Computed values

harmonic transition-state theory on optB88-vdW//rev-vdW-DF2 run on bond-breaking step BH3* → BH2* + H* on chlorine-precovered ruthenium (0001), 5.9 Cl nm⁻², slab cell with a surface area of 1.02 nm² (remark: the same calculation in rev-vdW-DF2 missed its lab check on clean surfaces' barriers) finished: log10(kf/s⁻¹) at 200 °C = 11.9, log10(kf/s⁻¹) at 300 °C = 12.2, log10(kf/s⁻¹) at 400 °C = 12.5, log10 of the reverse reaction rate per site in s⁻¹ at unit coverages and 300 °C = 9.7
harmonic transition-state theory on r2SCAN+rVV10//rev-vdW-DF2 run on loss of one H atom from adsorbed CH2CHC to the Mo(110) surface, leaving CHCHC* and H* (remark: the same calculation in rev-vdW-DF2 missed its lab check on barriers) finished: log10(kf/s⁻¹) at 200 °C = 9.8, log10(kf/s⁻¹) at 300 °C = 10.4, log10(kf/s⁻¹) at 400 °C = 10.9, log10 of the reverse reaction rate per site in s⁻¹ at unit coverages and 300 °C = 4.0
harmonic transition-state theory on optB88-vdW//rev-vdW-DF2 run on reaction Rh(C2H4)2(acac)* → Rh(CH3C(O)CHC(CH2)O)(C2H4)2* + H* on Rh(111), acac: acetylacetonate (remark: the same calculation in rev-vdW-DF2 missed its lab check on barriers; it probably has a faster way to split) finished: log10(kf/s⁻¹) at 200 °C = 8.4, log10(kf/s⁻¹) at 300 °C = 9.2, log10(kf/s⁻¹) at 400 °C = 9.8, log10 of the reverse reaction rate per site in s⁻¹ at unit coverages and 300 °C = 5.4, log10 of the reactive sticking coefficient at 300 °C = 0.0
harmonic transition-state theory on optB88-vdW//rev-vdW-DF2 run on loss of one H atom from adsorbed COOH to the Ir(211) surface, leaving CO2* and H* (remark: the same calculation in rev-vdW-DF2 missed its lab check on barriers) finished: log10(kf/s⁻¹) at 200 °C = 4.0, log10(kf/s⁻¹) at 300 °C = 5.6, log10(kf/s⁻¹) at 400 °C = 6.8, log10 of the reverse reaction rate per site in s⁻¹ at unit coverages and 300 °C = 3.8